| compound | symmetry | system | theory | remark | result |
|---|---|---|---|---|---|
| wurtzite gallium mononitride | #186 | Fe_Ga-Si_Ga, lowest-energy structure taken separately for each charge | r2SCAN | not checked against measurements | lowest principal elastic dipole moment at charge 0 (positive sign: defect expands the lattice) -4.9 eV; intermediate eigenvalue of the elastic dipole tensor in charge state 0 (positive for lattice expansion) -3.6 eV; elastic dipole tensor, max. principal value (q = 0, > 0 for expansion) -1.7 eV |
| monoclinic hafnium(IV) oxide | - | Al_Hf-W_Hf, lowest-energy structure taken separately for each charge | HSE06 | not checked against measurements | minimum eigenvalue of the elastic dipole tensor P(q = +1), electron chemical potential at the VBM (positive for a defect that expands the host) -19.3 eV; P2 (principal elastic dipole components ordered P1 ≤ P2 ≤ P3, positive = expansive), q = +1, EF = E_VBM -16.4 eV; highest principal component of the elastic dipole tensor, P_max (charge state +1, Fermi level at the valence band maximum, positive for expansion of the host) -5.8 eV |
| HfZrO4 | Pc | C on O's site next to Sc on Hf's site, an ordered alloy, in its lowest form at each charge | r2SCAN | the spin is unsure; not checked against measurements | minimum eigenvalue of the elastic dipole tensor P(q = +1), electron chemical potential at the VBM (positive for a defect that expands the host) 0.2 eV; P2 (principal elastic dipole components ordered P1 ≤ P2 ≤ P3, positive = expansive), q = +1, EF = E_VBM 6.4 eV; highest principal component of the elastic dipole tensor, P_max (charge state +1, Fermi level at the valence band maximum, positive for expansion of the host) 8.6 eV |
| α-quartz silicon(IV) oxide | #154 | Zr_Si-Vac_Si, lowest-energy structure taken separately for each charge | DD-r2SCAN | the supercell may bias an open shell's anisotropy; depends on the cell's size; not checked against measurements | minimum eigenvalue of the elastic dipole tensor P(q = -1), electron chemical potential at the VBM (positive for a defect that expands the host) -9.7 eV; P2 (principal elastic dipole components ordered P1 ≤ P2 ≤ P3, positive = expansive), q = -1, EF = E_VBM 4.3 eV; highest principal component of the elastic dipole tensor, P_max (charge state -1, Fermi level at the valence band maximum, positive for expansion of the host) 11.6 eV |
| 4H-carborundum | #186 | F_C-Si_C, lowest-energy structure taken separately for each charge | HSE06 | not checked against measurements | minimum eigenvalue of the elastic dipole tensor P(q = +1), electron chemical potential at the VBM (positive for a defect that expands the host) 10.7 eV; P2 (principal elastic dipole components ordered P1 ≤ P2 ≤ P3, positive = expansive), q = +1, EF = E_VBM 27.0 eV; highest principal component of the elastic dipole tensor, P_max (charge state +1, Fermi level at the valence band maximum, positive for expansion of the host) 41.8 eV |
| alpha-Al2O3 | R-3c | Ge on Al's site next to Ge on Al's site, in its lowest form at each charge | DD-r2SCAN | the pair may not be bound; not checked against measurements | minimum eigenvalue of the elastic dipole tensor P(q = +2), electron chemical potential at the VBM (positive for a defect that expands the host) 0.1 eV; P2 (principal elastic dipole components ordered P1 ≤ P2 ≤ P3, positive = expansive), q = +2, EF = E_VBM 0.4 eV; highest principal component of the elastic dipole tensor, P_max (charge state +2, Fermi level at the valence band maximum, positive for expansion of the host) 16.2 eV |
| beta-Ga2O3 | C2/m | Be on Ga's site next to interstitial H, in its lowest form at each charge | DD-r2SCAN | the supercell may bias an open shell's anisotropy; not checked against measurements | minimum eigenvalue of the elastic dipole tensor P(q = +1), electron chemical potential at the VBM (positive for a defect that expands the host) -9.4 eV; P2 (principal elastic dipole components ordered P1 ≤ P2 ≤ P3, positive = expansive), q = +1, EF = E_VBM -6.2 eV; highest principal component of the elastic dipole tensor, P_max (charge state +1, Fermi level at the valence band maximum, positive for expansion of the host) -0.2 eV |